Computed values

| formula | case | theory | remark | E<sub>bind</sub> (defect–wall, positive when attractive) [eV] | energy difference between the two domains (absolute value) [eV] |
|---|---|---|---|---|---|
| O vacancy at the 180° domain wall on (010) in polar orthorhombic (Pca2₁) HfO<sub>2</sub> | with the tetragonal pattern kept and the polar layers in register, at -1% biaxial strain across the polar axis, charge 0, defect at (0.25, 0.75, 0.25) of the non-polar parent's cell, 3-fold O site, one defect per 53 Å² of wall | HSE06 on r2SCAN+rVV10 geometries | not checked against measurements | 0.073 | 0.001 |